DFT results

With mBEEF, we obtain for CO2 (P42/mnm) (remark: doubtful: it includes the strain energy of another functional's geometry) an energy difference ΔE with respect to the Pa-3 phase of 7.68 meV per atom.
Calculations on SiO$_2$ (I4$_1$/amd) with r2SCAN-L yield an energy difference ΔE with respect to the Pa-3 phase of -305.5 meV per atom.